Computed values

- CaCuOS (Pmmm): PW91 (remark: doubtful) DOS within ~0.2 eV of E_F 0.229 states/eV per atom
- Cr3Si-type Nb3Al: DFT-PBE DOS within ~0.2 eV of E_F 1.456 states/eV per atom
- Br4 Cu1 Ni1, 2D sheet: DFT-PBEsol DOS within ~0.2 eV of E_F 0.725 states/eV per atom, DOS spin polarization near E_F -37.14 %, largest atomic spin magnetic moment 1.309 μ_B
- rhombohedral Co3 Ru1 (R-3m, No. 166), -3% isotropic strain within the (0001) plane: DFT-PBEsol DOS within ~0.2 eV of E_F 1.303 states/eV per atom, ⟨v_F⟩ 3.203 10⁵ m/s, DOS spin polarization near E_F -32.07 %, largest atomic spin magnetic moment 1.574 μ_B, energy relative to the unstrained structure 41.01 meV per atom, average in-plane stress (tensile positive) -20.87 GPa
- Ti3Co3GeSi2 (P-62m), +1.6% biaxial strain in the (0001) plane: revTPSS DOS within ~0.2 eV of E_F 0.847 states/eV per atom
- hexagonal Au4 Bi1 In1 (P-6m2, No. 187), pressure: 8 GPa: WC DOS within ~0.2 eV of E_F 0.346 states/eV per atom
- YZn2 (Fd-3m): rev-vdW-DF2 DOS within ~0.2 eV of E_F 0.726 states/eV per atom
- rhombohedral Ni1 Pt1 Si4 (R-3m, No. 166): SCAN DOS within ~0.2 eV of E_F 0.306 states/eV per atom
- FeCoNi (I4mm): DFT-r2SCAN DOS within ~0.2 eV of E_F 0.801 states/eV per atom, ⟨v_F⟩ 3.262 10⁵ m/s, DOS spin polarization near E_F -69.16 %, largest atomic spin magnetic moment 2.821 μ_B
- rhombohedral Ni1 Pd1 (R-3m, No. 166): DFT (LDA) DOS within ~0.2 eV of E_F 1.637 states/eV per atom, ⟨v_F⟩ 2.905 10⁵ m/s, DOS spin polarization near E_F -70.79 %, largest atomic spin magnetic moment 0.759 μ_B
- κ-Co3AlC (Pm-3m, No. 221): WC (remark: doubtful) DOS within ~0.2 eV of E_F 0.516 states/eV per atom
- Ga2Te3, sheet: DFT-r2SCAN DOS within ~0.2 eV of E_F 0.390 states/eV per atom